GGA-PBEsol gives ordered Mg0.25Cd0.5Zn0.25S (space group P3m1, no. 156) (+1.5% biaxial (0001) strain at constant perpendicular cell length) an ε(0) of 9.2.
GGA-PBE predicts that ordered In0.25Al0.75As (space group P-43m, no. 215) (+2.25% uniaxial strain parallel to [001]) (remark: doubtful) has an ε(0) of 13.3.
GGA-PBEsol gives AgH (space group P63mc) an ε(0) of 12.4.
GGA-PBE gives hafnium tin oxide (HfSn3O8) (space group P2, no. 3) an ε(0) of 14.9.
GGA-PBE predicts that MgZnTe2 (space group P3m1) has an ε(0) of 9.9.
GGA-PBEsol gives vacancy-ordered double perovskite cesium hexachlorostannate (space group Fm-3m, no. 225) (uniaxial [001] strain of +2.4%, laterally clamped) an ε(0) of 6.4.
GGA-PBE predicts that TiSiC2 (space group P3m1, no. 156) (-1% uniaxial strain parallel to [0001]) has an ε(0) of 19.4.
PBE+D3(BJ) predicts that ordered Zn0.25Cd0.75Se (space group I-42m, no. 121) (remark: doubtful) has an ε(0) of 19.3.